At the r²SCAN+rVV10 level, the band of the Si-O stretch of OH bonded to Si (mixed with the motion of the slab's own bonds; one mode per cell) at the reacting site after the step O-H* + (O)2Hf(C5H5)(NMe2)* → (O)3Hf(C5H5)* + HNMe2 (earlier: HfCp(NMe2)3 binds at O-H and loses NMe2 as HNMe2, then the grafted group loses NMe2 as HNMe2 to another O-H) on amorphous SiO2 with 4.1 OH/nm² (1.5 nm² cell) (remark: such values missed their lab check in r2SCAN+rVV10; one small patch, and a learned potential made the glass; the product may have lower forms) shows a harmonic wavenumber of 980 cm-1 and a harmonic wavenumber with D in place of H of 952 cm-1.